a single Co adatom on the Ag(111) surface was studied in transition-state theory on r2SCAN+rVV10 (remark: this method missed its lab check on barriers; only a scale, as the barrier is under 3 kT), where its Γ_hop per path in the easiest direction at 25 °C equals 2.3e+11 s⁻¹, its Γ_hop per path in the easiest direction at 100 °C equals 3.6e+11 s⁻¹, its Γ_hop per path in the easiest direction at 250 °C equals 6e+11 s⁻¹ and its Γ_hop per path in the easiest direction at 400 °C equals 7.9e+11 s⁻¹.
Within optB86b-vdW on r2SCAN geometries, Ni interstitial migration in Zr (zirconium) (P63/mmc, hexagonal) (remark: the same calculation in r2SCAN missed its lab check) is found to have an E_saddle,max − E_sub of 0.49 eV.
Within ωB97M-V//ωB97X-D3(BJ), gaseous OF⁺ (cation of: oxygen monofluoride) is found to have a 2S+1 (ground state) of 3.
Ru(acac)2 adsorbed on Al-terminated RuAl(100) (acac: acetylacetonate) was studied in optB88-vdW//rev-vdW-DF2 (remark: the same calculation in rev-vdW-DF2 missed its lab check), where its reaction energy to form it from solid ruthenium and gaseous CH4, H2O and H2 equals 5.71 eV.
An O atom (bonded to 2 In and 1 Ga; 3.98 Å from the defect) at interstitial H (charge +1; as a hydroxyl; nearest metals Ga at 2.4 Å, In at 2.5 Å, Ga at 2.6 Å, In at 2.7 Å and Ga at 2.8 Å) in a-In-Ga-O (cation ratio In:Ga = 1:2) was studied in DFT-r2SCAN (remark: not checked against measurements; a learned potential made the glass; without the cell's charged background, about 0.2 eV higher per unit of positive charge; with the core hole its sign may differ), where its O 1s BE shift (initial state only) vs. mean O BE of the defect-free film equals -0.20 eV and its initial-state O 1s core-level shift (CLS) from the same atom's binding energy in the pristine structure equals 0.12 eV.
Within HISS, N_O in a-InGaZnO4 (at an O site originally bonded to Zn at 1.92 Å, Zn at 1.95 Å, In at 2.09 Å, Zn at 2.22 Å) (remark: a learned potential made the glass; not checked against measurements, and a related check on crystals missed; one site in one model) is found to have a transition level ε(+1/-1) measured down from the CBM of 1.15 eV and a transition level ε(+1/-1) measured from the VBM of 2.31 eV.
gaseous LuBr2 (name: lutetium dibromide) was studied in binary-encounter-Bethe (BEB) theory on Hartree-Fock orbitals with an ωB97M-V threshold (remark: not checked against measurements; Hartree-Fock's electronic state may differ from DFT's), where its total cross section for ionization by electron impact at 50 eV equals 12.0 Å², its total cross section for ionization by electron impact at 70 eV equals 12.2 Å², its total cross section for ionization by electron impact at 100 eV equals 11.5 Å², its total cross section for ionization by electron impact at 200 eV equals 8.87 Å², its total cross section for ionization by electron impact at 500 eV equals 5.33 Å² and its total cross section for ionization by electron impact at 1000 eV equals 3.37 Å².
Within harmonic transition-state theory on r2SCAN+rVV10//rev-vdW-DF2, BCl* + H* → HCl* + B* on Ir(111) (remark: the same calculation in rev-vdW-DF2 missed its lab check on barriers; only an estimate, as no saddle converged) is found to have a log10(k_f/s⁻¹) at 200 °C, per site at unit coverages of -8.0, a log10(k_f/s⁻¹) at 300 °C, per site at unit coverages of -4.3, a log10(k_f/s⁻¹) at 400 °C, per site at unit coverages of -1.7 and a log10(k_rev/s⁻¹) at 300 °C, per site at unit coverages of 10.5.